Calculated properties

Crystal & Space group & Case & Theory & Remark & Result \\
\hline
Se$_4$Te$_2$VW$_2$ & P3m1 & -1% (0001) biaxial strain & PBEsol+DMFT & - & maximum dynamically screened moment of a d shell in the paramagnetic state 0.918 Bohr magnetons; highest instantaneous on-site magnetic moment of the d electrons 2.087 Bohr magnetons; mass enhancement m*/m 1.651 \\
niobium chromium aluminum germanide Nb$_3$CrAl$_2$Ge$_2$ & P3m1 & - & DFT (LDA) & not the ground state & calculated E$_{gap}$ 0.0 eV \\